Calculated properties

## GaScN2 (R-3m), biaxial ε_∥ = +1%, (0001) plane
DFT (PBE) results
remark: without LO-TO splitting
highest phonon wavenumber at q = 0 (without LO–TO splitting): 607 cm-1

## MoTiSr3O7 (I4mm)
DFT (PBE) results
a-axis lattice constant: 3.941 Å
lattice parameter c: 20.81 Å
volumetric mass density: 5.330 g/cm^3
mean nearest-neighbour distance: 2.131 Å